Within r2SCAN meta-GGA, an O atom (bonded to 1 In and 2 Zn; 2.78 Å from the defect) at interstitial H (charge -1; as H on metal; nearest metals In at 1.8 Å, In at 1.9 Å, Zn at 2.2 Å, Zn at 2.9 Å and Zn at 3.2 Å) in amorphous phase of In-Ga-Zn-O with 1:1:2 cation stoichiometry (remark: not checked against measurements; a learned potential made the glass; usually not the lowest form at this charge; includes a lasting rearrangement of the glass; without the cell's charged background, about 0.2 eV higher per unit of positive charge; with the core hole its sign may differ) is found to have an initial-state O 1s core-level shift (CLS) from the mean O binding energy in the defect-free film of -0.41 eV and an O 1s binding energy shift in the initial-state approximation, relative to the same atom without the defect of -0.20 eV.
Within r2SCAN meta-GGA, an O atom (bonded to 2 In and 2 Zn; 3.21 Å from the defect) at interstitial H (charge -1; as a hydroxyl; nearest metals Zn at 2.4 Å, Zn at 2.6 Å, In at 2.8 Å, In at 2.8 Å and In at 2.9 Å) in amorphous InGaZnO4 (remark: not checked against measurements; a learned potential made the glass; it may ionize in a larger cell; metals trap two of the electrons, and in HSE06 such forms are almost never as stable as charge +1; without the cell's charged background, about 0.2 eV higher per unit of positive charge; with the core hole its sign may differ) is found to have an initial-state O 1s core-level shift (CLS) from the mean O binding energy in the defect-free film of -0.37 eV and an O 1s binding energy shift in the initial-state approximation, relative to the same atom without the defect of 0.09 eV.